| compound | case | functional | remark | shortest oxygen–hydrogen distance, from the molecule to the surface [Å] | Q_Bader(adsorbate) [e] |
|---|---|---|---|---|---|
| amorphous HfO2 surface bearing 6.7 OH groups per nm² | dicarbonyl(cyclopentadienyl)cobalt adsorbed, supercell area of 1.19 nm² | r2SCAN+rVV10 | one patch of a glass that a learned potential made | 1.98 | -0.01 |